Calculated properties

the reaction Ru(CH2CHCH2)2(cod)* → Ru(CH2CHCH2)2* + cod* on Ru(0001) precovered with 7.5 NH per nm² (1.59 nm² cell, cod: 1,5-cyclooctadiene) was studied in harmonic transition-state theory on RPBE//rev-vdW-DF2 (remark: the layer has a lower arrangement that the search missed; may be too fast, as any rise to the separated fragments isn't counted; the reactant is unbound in this method, so this means little), where its log₁₀ of the forward rate constant kf (s⁻¹) at 200 °C equals -4.4, its log₁₀ of the forward rate constant kf (s⁻¹) at 300 °C equals -0.7 and its log₁₀ of the forward rate constant kf (s⁻¹) at 400 °C equals 1.8.

the step NH₃* + I* → NH₂* + HI* on Mo(110) with a preadsorbed I coverage of 6.2 nm⁻² (1.12 nm² cell) was studied in harmonic transition-state theory on optB88-vdW//rev-vdW-DF2 (remark: the same calculation in rev-vdW-DF2 missed its lab check on clean surfaces' barriers; the barrier may be too high, as the path starts above the reactants' lowest state), where its log10 of the forward rate constant in s⁻¹ at 200 °C, per site at unit coverages equals -5.2, its log10 of the forward rate constant in s⁻¹ at 300 °C, per site at unit coverages equals -2.1, its log10 of the forward rate constant in s⁻¹ at 400 °C, per site at unit coverages equals 0.2 and its common logarithm of the rate constant of the back reaction in s⁻¹ per site, at 300 °C and unit coverages equals 10.6.

Within harmonic transition-state theory on r²SCAN+rVV10//rev-vdW-DF2, the step RhCl(CO)₂* + H* → Rh(CO)₂* + HCl* on Rh(211) with a preadsorbed H coverage of 11.2 nm⁻² (1.07 nm² cell) (remark: the same calculation in rev-vdW-DF2 missed its lab check on clean surfaces' barriers; the barrier may be too low, as DFT didn't follow the whole path; DFT didn't follow the whole path; the slab's lower magnetic state isn't used; may be too fast, as any rise to the separated fragments isn't counted) is found to have a log10 of the forward rate constant in s⁻¹ at 200 °C, per site at unit coverages of -1.9, a log10 of the forward rate constant in s⁻¹ at 300 °C, per site at unit coverages of 1.1 and a log10 of the forward rate constant in s⁻¹ at 400 °C, per site at unit coverages of 3.2.

the reaction Ir(cod)(Cp)* → Ir(cyclo[CCHCHCHCH])(cod)* + H* on Ir(211) precovered with 5.5 H per nm² (1.82 nm² cell, cod: 1,5-cyclooctadiene) was studied in harmonic transition-state theory on optB88-vdW//rev-vdW-DF2 (remark: the same calculation in rev-vdW-DF2 missed its lab check on clean surfaces' barriers; an adsorbate's ring lies on the surface, and has nearly left its metal; the barrier may be far too high, as the path may not begin at the reactant's lowest pose; may be too fast, as any rise to the separated fragments isn't counted), where its log₁₀ of the forward rate constant kf (s⁻¹) at 200 °C equals 7.9, its log₁₀ of the forward rate constant kf (s⁻¹) at 300 °C equals 8.7 and its log₁₀ of the forward rate constant kf (s⁻¹) at 400 °C equals 9.3.

the reaction Ni(dmap)2* → Ni(CH3N(CH3)CH2C(CH3)O)(dmap)* + H* on Al/Ni-terminated NiAl(110) precovered with 1.8 dmap per nm² (1.64 nm² cell, dmap: 1-dimethylamino-2-propoxide) was studied in harmonic transition-state theory on RPBE//rev-vdW-DF2 (remark: the barrier may be too high, as the path starts above the reactants' lowest state; the layer rearranges into a higher form than its reference, and a lower one may exist; the search may have missed a lower arrangement of the layer; may be too fast, as any rise to the separated fragments isn't counted; the reactant is unbound in this method, so this means little), where its log₁₀ of the forward rate constant kf (s⁻¹) at 200 °C equals -9.3, its log₁₀ of the forward rate constant kf (s⁻¹) at 300 °C equals -5.4 and its log₁₀ of the forward rate constant kf (s⁻¹) at 400 °C equals -2.6.

Within harmonic transition-state theory on r²SCAN+rVV10//rev-vdW-DF2, the reaction Sc(CH3NCH2)* → Sc* + CH3NCH2* on Sc/Si-terminated ScSi(010) (axes c < a < b) (remark: the same calculation in rev-vdW-DF2 missed its lab check on barriers) is found to have a log₁₀ of the forward rate constant kf (s⁻¹) at 200 °C of -7.6, a log₁₀ of the forward rate constant kf (s⁻¹) at 300 °C of -3.9, a log₁₀ of the forward rate constant kf (s⁻¹) at 400 °C of -1.3 and a common logarithm of the rate constant of the back reaction in s⁻¹ per site, at 300 °C and unit coverages of 11.1.

Within harmonic transition-state theory on RPBE//rev-vdW-DF2, the surface reaction Si₂H₆_ad → SiH₃SiH₂_ad + H_ad on Si-terminated MoSi₂(112) (tetragonal phase) in the presence of 8.1 coadsorbed Cl per nm² (1.24 nm² cell) (remark: the surface itself rearranges; the layer has a lower arrangement that the search missed; the saddle has no imaginary mode on a rigid slab; the layer rearranges into a higher form than its reference, and a lower one may exist; may include a further rebuilding of the surface; the reactant is unbound in this method, so this means little) is found to have a log₁₀ of the forward rate constant kf (s⁻¹) at 200 °C of -2.7, a log₁₀ of the forward rate constant kf (s⁻¹) at 300 °C of -0.4 and a log₁₀ of the forward rate constant kf (s⁻¹) at 400 °C of 1.3.

the reaction Al(CH3CH(CH2)CH3)2(acac)* → Al(CH3CH(CH2)CH3)2* + acac* on Al/Ru-terminated RuAl(110) (acac: acetylacetonate) was studied in harmonic transition-state theory on rev-vdW-DF2 (remark: this method missed its lab check on barriers; the barrier may be too low, as DFT didn't follow the whole path; DFT didn't follow the whole path), where its log₁₀ of the forward rate constant kf (s⁻¹) at 200 °C equals 3.1, its log₁₀ of the forward rate constant kf (s⁻¹) at 300 °C equals 5.0, its log₁₀ of the forward rate constant kf (s⁻¹) at 400 °C equals 6.4, its common logarithm of the rate constant of the back reaction in s⁻¹ per site, at 300 °C and unit coverages equals 6.5 and its log10 γ at 300 °C, γ = reaction probability per gas-surface collision equals 0.0.